First-principles data

According to r2SCAN, a (100)-oriented normal spinel magnesium aluminum oxide surface has an ionization energy of 6.53 eV. At the r2SCAN+U level, Lu24Cu7TiO48 (space group P1) shows a shear modulus of 73 GPa and a Young's modulus of 189 GPa. At the r2SCAN level, a (211)-oriented Mg8Se7S surface (space group F-43m) shows a surface energy of 0.77 J/m2. At the r2SCAN+rVV10 level, Cd3TeSe2 (space group Cmc2_1) shows a binding energy of a hydrogen-like donor of 13.6 meV, an orbital radius of a hydrogen-like donor of 53.2 Å and a static permittivity that screens a point charge of 9.9. At the r2SCAN level, Be31CrO32 (space group Cm) (remark: the magnetic order is undecided) shows a largest atomic moment of 2.90 μB, a magnetisation of 0.10 T and a lead of parallel spins over the best other order of 0.0 meV per magnetic atom. At the r2SCAN level, a (14-50)-oriented Y3Pd4 surface (space group R-3) shows a work function of 3.52 eV. At the PBEsol level, HfZr4C5 (space group I4/mmm) shows a density of 7.94 g/cm³, an energy above competing phases of 2 meV/atom and a states at Fermi level of 0.14 per eV per atom. At the r2SCAN level, a (001)-oriented MnP-type iron arsenide surface (space group Pnma) shows a surface energy of 1.26 J/m2. At the a learned potential, on slabs that it relaxed and DFT didn't level, RhGeTe4 (space group P2/m) shows a mean surface energy of the equilibrium shape, from slabs that a learned potential relaxed and DFT didn't of 0.52 J/m², a share of the equilibrium shape on its main form of face, from slabs that a learned potential relaxed and DFT didn't of 38 %, a flatness of the equilibrium shape, from slabs that a learned potential relaxed and DFT didn't of 1.74, an elongation of the equilibrium shape, from slabs that a learned potential relaxed and DFT didn't of 1.09 and a sphericity of the equilibrium shape, from slabs that a learned potential relaxed and DFT didn't of 0.87. At the r2SCAN+rVV10 level, AgSbSe3 (space group C2/m) shows a shear modulus of 10 GPa and a Young's modulus of 27 GPa. At the RPBE level, a (110)-oriented LiNiRuSi surface (space group F-43m) shows an adsorption energy of whole H2O in RPBE of -0.46 eV. According to r2SCAN, Nb15IrC8 (space group Cm) has a density of 8.36 g/cm³, an energy above competing phases of 97 meV/atom, a cohesive energy of 7.38 eV/atom and a states at Fermi level of 0.41 per eV per atom.